eta-carbide W4Co2C: calculated and measured properties

Lattice constant a
- expt.: 11.21 Å
- calculated, GGA-PBE: 11.3 Å